HSE06-D3(BJ)//r²SCAN+rVV10 predicts that the reaction Cu* + 2 Cl* + Hacnac(g) → Cu vacancy + CuCl(acnac)(g) + HCl(g) (acnac = 4-iminopent-2-en-2-olate) at a top Cu atom (originally bonded to 4 Cl) on CuCl2(001) surface (in-plane supercell area: 1.67 nm2) (remark: r2SCAN+rVV10 missed its lab check on which materials etch; a lower magnetic state may exist; its electronic state is in doubt) has an overall reaction energy per removed atom of 3.16 eV.

rev-vdW-DF2//r²SCAN+rVV10 gives the etch reaction 1/2 Cr2O3(s) + 3 HCOOH(g) → Cr(HCOO)3(g) + 1.5 H2O(g) of bulk Cr2O3 crystal [R-3c] (remark: only r2SCAN+rVV10 has a lab check's verdict; the last uptake includes an O atom's return to its site) an overall reaction energy per removed atom of 0.79 eV.

ωB97M-V//r²SCAN+rVV10 predicts that the etch reaction SnF4(s) + 4 H2O(g) → Sn(OH)4(g) + 4 HF(g) of bulk SnF4 crystal [I4/mmm] (remark: only r2SCAN+rVV10 has a lab check's verdict) has an overall reaction energy per removed atom of 3.01 eV.

RPBE//r²SCAN+rVV10 predicts that the reaction La* + 3 Cl* + H2(g) → La vacancy + LaHCl2(g) + HCl(g) at a top La atom (originally bonded to 8 Cl) on LaCl3(10-10) surface (in-plane supercell area: 1.96 nm2) (remark: r2SCAN+rVV10 missed its lab check on which materials etch) has an overall reaction energy per removed atom of 4.54 eV.

HSE06-D3(BJ)//r²SCAN+rVV10 predicts that the reaction Ga* + 3 F* + 2 C2H6(g) → Ga vacancy + GaF(C2H5)2(g) + 2 HF(g) at a top Ga atom (originally bonded to 5 F) on a-GaF3 (in-plane supercell area: 1.39 nm2) (remark: r2SCAN+rVV10 missed its lab check on which materials etch; one site of one small amorphous model) has an overall reaction energy per removed atom of 4.33 eV.

HSE06-D3(BJ)//r²SCAN+rVV10 predicts that the reaction Cu* + 2 HCl(g) + PMe3(g) → Cu vacancy holding 2 H + CuCl2(PMe3)(g) at a top Cu atom (originally bonded to 3 O) on CuO (111) surface, no adsorbates (in-plane supercell area: 1.39 nm2) (remark: not checked against measurements; another spin state is close in energy; r2SCAN+rVV10 distorts this crystal's cell) has an overall reaction energy per removed atom of -2.19 eV.

HSE06-D3(BJ)//r²SCAN+rVV10 gives the reaction Y* + 3 F* + Al(CH3)3(g) → YF2(CH3)(g) + AlF(CH3)2(g) at the added Y atom (originally bonded to 6 F) on YF3(010) with an extra YF3 formula unit (in-plane supercell area: 1.66 nm2) (remark: r2SCAN+rVV10 missed its lab check on which materials etch) an overall reaction energy per removed atom of 3.91 eV.

r²SCAN+rVV10 gives the reaction Ni* + 2 F* + H(Me2amd)(g) → Ni vacancy + NiF(Me2amd)(g) + HF(g) (Me2amd = N,N'-dimethylacetamidinate) at a top Ni atom (originally bonded to 5 F) on NiF2(110) surface (in-plane supercell area: 1.20 nm2) (remark: this method missed its lab check on which materials etch) an overall reaction energy per removed atom of 5.19 eV.

HSE06-D3(BJ)//r²SCAN+rVV10 gives the reaction Ga* + 3 F* + 3 Hacnac(g) → Ga vacancy + Ga(acnac)3(g) + 3 HF(g) (acnac = 4-iminopent-2-en-2-olate) at a top Ga atom (originally bonded to 3 F and 2 O) on fluorine-passivated β-Ga2O3(010) with 11.6 fluorine atoms per nm² (in-plane supercell area: 1.37 nm2) (remark: r2SCAN+rVV10 missed its lab check on which materials etch; the surface is metastable, as it has a lower form) an overall reaction energy per removed atom of 3.60 eV.

RPBE//r²SCAN+rVV10 gives the reaction Sn* + 4 F* + 4 Ga(NMe2)3(g) → Sn vacancy + Sn(NMe2)4(g) + 4 GaF(NMe2)2(g) at a top Sn atom (originally bonded to 5 O and 1 F) on fluorinated (110) face of rutile-phase SnO2 carrying 9.3 fluorine atoms per square nanometer (in-plane supercell area: 1.29 nm2) (remark: r2SCAN+rVV10 missed its lab check on which materials etch; sensitive to the slab's thickness) an overall reaction energy per removed atom of 1.97 eV.

RPBE//r²SCAN+rVV10 gives the reaction Al* + 3 HCl(g) + NMe3(g) → Al vacancy holding 3 H + AlCl3(NMe3)(g) at a top Al atom (originally bonded to 3 O) on bare α-Al2O3(0001) (1.37 nm² cell) (remark: not checked against measurements) an overall reaction energy per removed atom of -2.53 eV.

RPBE//r²SCAN+rVV10 predicts that the etch reaction MgO(s) + 2 HCl(g) + 2 NMe3(g) → MgCl2(NMe3)2(g) + H2O(g) of bulk MgO [Fm-3m] (remark: only r2SCAN+rVV10 has a lab check's verdict) has an overall reaction energy per removed atom of -1.05 eV.

r²SCAN+rVV10 gives the reaction Co* + 2 Cl* + PEt3(g) → CoCl2(PEt3)(g) at the added Co atom (originally bonded to 4 Cl) on CoCl2(10-14) with one added CoCl2 unit (1.49 nm² cell) (remark: not checked against measurements; another spin state is close in energy) an overall reaction energy per removed atom of -0.25 eV.

RPBE//r²SCAN+rVV10 gives the reaction Co* + 2 HCOOH(g) → Co(HCOO)2(g) + H2(g) at the added Co atom (originally bonded to 3 Co) on Co(0001) with an adatom (in-plane supercell area: 1.31 nm2) (remark: not checked against measurements; its electronic state is in doubt) an overall reaction energy per removed atom of 0.79 eV.

ωB97M-V//r²SCAN+rVV10 gives the reaction Ti* + 4 F* + 3 Ga(NMe2)3(g) → Ti vacancy + TiF(NMe2)3(g) + 3 GaF(NMe2)2(g) at a top Ti atom (originally bonded to 4 O and 2 F) on fluorinated anatase TiO2(101), with 10.3 F per nm² (in-plane supercell area: 1.16 nm2) (remark: r2SCAN+rVV10 missed its lab check on which materials etch) an overall reaction energy per removed atom of 4.34 eV.

RPBE//r²SCAN+rVV10 gives the etch reaction CrF3(s) + 2 HNMe2(g) → CrF(NMe2)2(g) + 2 HF(g) of bulk CrF3 crystal [R-3c] (remark: only r2SCAN+rVV10 has a lab check's verdict) an overall reaction energy per removed atom of 2.58 eV.